- c-In₂O₃, substitutional Be impurity at the In site, 24d site, 6 oxygen neighbours, average distance 2.19 Å, growth conditions that minimize the formation energy, with beryllium at -4.85 eV and indium at -2.98 eV relative to the pure elements: r2SCAN with HSE06 band edges (remark: not checked against measurements) formation energy with Fermi level at valence band top (charge +3) 0.75 eV, formation energy with Fermi level at valence band top (charge +2) 1.29 eV, formation energy with Fermi level at valence band top (charge +1) 2.13 eV, formation energy with Fermi level at valence band top (charge -1) 4.90 eV, formation energy with Fermi level in mid gap 3.43 eV
- oxygen-vacancy–fluorine complex near the interface of an amorphous Al₂O₃ film on amorphous In₃GaZn₂O₈, 1.3 Å deep in a-In₃GaZn₂O₈, measured from interface 1: DFT-HSE06 (remark: one site in one model; a nearby site is lower; a lower state of another sort isn't counted; a lower structure may be missing; not checked against measurements) passivation reaction energy (negative if exothermic) exchanging atoms with F2 molecules (Fermi level at mid-gap of amorphous In3GaZn2O8) -3.09 eV, passivation reaction energy (negative if exothermic) from HF, releasing 1/2 H2 (Fermi level at mid-gap of amorphous In3GaZn2O8) -0.18 eV
- gas-phase reaction GeCl(NH2)3 → GeCl(NH2)2 + NH2: PBE0-D3(BJ) (remark: not checked against measurements) bond dissociation enthalpy at 298 K 350.4 kJ/mol, reaction entropy at 298 K and 1 bar 172 J/(mol K)
- gaseous SnH(CF3), name: hydrido(trifluoromethyl)tin: ωB97X-D3(BJ) zero-point energy 0.504 eV, lowest harmonic wavenumber 53 cm-1, highest harmonic wavenumber 1807 cm-1
- zincblende GeSi, substitutional vanadium impurity at the Ge site, optimal growth conditions for doping, V at -1.39 eV and Ge at 0 eV on a chemical-potential scale where the pure elements are 0: r2SCAN with HSE06 band edges (remark: not checked against measurements) formation energy with Fermi level at valence band top (charge 0) 3.92 eV, formation energy with Fermi level at valence band top (charge -1) 4.04 eV, formation energy with Fermi level at valence band top (charge -2) 5.57 eV, formation energy with Fermi level in mid gap 3.49 eV
- N₂H₄/Si(100)-(2×1)-F (one F bonded to each dimer atom), intact molecule, surface coverage 0.85 nm^-2: r2SCAN+rVV10 shortest bond from adsorbate N to surface Si 2.09 Å, shortest hydrogen bond (N-H···F, from the adsorbate's H to the acceptor) 2.17 Å, largest change in N-H bond length on adsorption 0.009 Å, largest change in N-N bond length on adsorption 0.003 Å
- amorphous AlF₃ (a-AlF₃), top Al atom (originally bonded to 5 F) carrying 2 Cl (the surface has 2 F fewer), simulation cell with a 1.39 nm² cross-section parallel to the surface: r2SCAN+rVV10 (remark: one site of one small amorphous model) Bader charge of the Al atom 2.58 e, total Bader charge of the ligands -1.61 e, outward displacement of the Al atom 0.08 Å, length of the Al atom's shortest bond to the surface 1.81 Å, number of the Al atom's remaining bonds to the surface 3
- bare Mo(110), surface Mo atom (bonded to 10 Mo, and to C of the adsorbate; level with the adsorbate-free surface's top heavy atom) beside the adsorbed product of the step Me* → CH2* + H* (earlier: Me is adsorbed alone), coverage 0.89 per nm²: r2SCAN+rVV10 (remark: the product may have lower forms) shortest bond length Mo-Mo 2.67 Å, longest bond length Mo-Mo 3.19 Å, bond length Mo-C (to the adsorbate) 2.17 Å
- CuAl₂(110) surface (space group No. 140), outer planes as cut: Al/Al2/Al/Cu2 at depths of 0.0/1.4/2.7/3.5 Å, axes: 6.0 × 6.0 × 4.9 Å: RPBE//rev-vdW-DF2 (remark: not checked against measurements) surface energy (at mid-range chemical potentials) 1.2 J/m2
- Ti3AuH3 (space group Pm-3n), r2SCAN structure: HSE06 + Boltzmann transport with a constant relaxation time (remark: the same calculation in r2SCAN missed its lab check on Hall coefficients for a constant mean free path) ordinary weak-field Hall coefficient at 295 K (negative if electron-like) 23.2 ×10⁻¹⁰ m³/C
- gas-phase dissociative ionization e⁻ + SiCl(NMe2) → SiCl + NMe2⁺ + 2 e⁻: CCSD(T)//ωB97X-D3(BJ) (remark: not checked against measurements; a ground state's spin is unsure; the ion is taken intact, though it has a lower isomer) thermochemical threshold energy at 0 K 13.03 eV
- unsupported 6-cation-layer (001) slab cleaved from ferroelectric o-HfO₂ (Pca21), polarization axis c, 1×2 in-plane supercell with 2 H⁺ bound to the negatively poled face and 2 OH⁻ to the positively poled face, 1 Ce replacing Hf per 52 Å² in the latter's outermost cation layer: LDA on r2SCAN+rVV10 geometries (remark: not checked against measurements) solution energy (taking up fluorite CeO2 and giving off monoclinic HfO2) -0.271 eV per Ce